According to DFT (PBEsol), ordered BeGeP$_{0.5}$As$_{1.5}$ (C2) has a ΔH$_{f}$ of -0.19 eV/atom. According to DFT (r2SCAN), Al$_{2}$GaAs$_{2}$Sb (Pm) has a ΔH$_{f}$ of -0.45 eV/atom.